Calculated properties

Zr5Ga2C3 in R-3m, Ga and Zr on each other's sites, charge: 0
functional: r²SCAN
energy to exchange two nearby atoms: 4.66 eV

Cu2Ga2STe3 (11-1) surface in C2, no. 5, top layer GaTe, then Te, from the bulk band edges
functional: r2SCAN+rVV10
electron affinity: 4.10 eV

SrGa2Si2O8 in C2/c, Ga on Si's site, site 8f at 0.14 0.42 0.9
functional: r2SCAN with HSE06 band edges
remark: From another starting structure this defect rearranged the whole cell, so a lower form exists, its energies are upper limits, and its levels may be wrong
transition level above valence band (0/-1): 1.97 eV
transition level below conduction band (0/-1): 3.89 eV

Pb3SZr5 in P63/mcm, no. 193, Ca as a dilute alloying solute
functional: r²SCAN
remark: it replaces Zr; with a chemical potential of -0.8 eV for the replaced atom
heat of solution from its element: -1.07 eV

SbSe2 in C2/m, (11-2) surface, ending in SbSe2 over SbSe2, from the bulk band edges
functional: r2SCAN+rVV10
ionization energy: 5.30 eV

GeHgSe (010) surface in Pmn21, no. 31, top layer Hg, then Ge
functional: r2SCAN+rVV10
surface energy: 0.35 J/m2

tungsten disulfide (WS2) in P-6m2, no. 187, Pr substitutional on W, Wyckoff position 1a (0, 0, 0)
functional: HSE
remark: further charges may be stable; 4f levels left out
transition level above valence band (0/-1): 0.32 eV
transition level below conduction band (0/-1): 1.36 eV

CrF6Mg (01-12) surface in R-3, no. 148, top layer F, then 2 F
functional: r2SCAN+U
moment within spheres of topmost atoms (Cr): 1.57 μB